First-principles data

1. V-Ni compound VNi5 [#12], +1% uniaxial deformation along [001]: PET-OMat-S (machine-learned potential) atomic volume 11.1 Å^3/atom
2. zirconium vanadium germanide (ZrVGe) [#139]: HISS atomic volume 16.6 Å^3/atom